We ran PBE+D2 on rock-salt zinc oxide (remark: doubtful: it includes the strain energy of another functional's geometry) and found that its formation enthalpy is -1.36 eV/atom. In experiments on ZnO (zincite, P63mc), the formation enthalpy is -348.3 kJ/mol (298 K).

When ruthenium monosilicide (P6_3/mmc) is calculated with PET-OMAD-S (machine-learned potential), the formation enthalpy is 0.00 eV/atom. When RuSi (phase not stated) is measured, the formation enthalpy is -84.098 kJ/mol, or -0.43581 eV/atom.

We ran PET-MAD-S 1.6 (machine-learned potential) on C4 Ta3 Zr1 (R-3m) and found that its formation enthalpy is -0.83 eV/atom.

We ran PET-OMAD-S (machine-learned potential) on In1 Se1 Te1 Tl1 (Ima2) and found that its formation enthalpy is -0.40 eV/atom.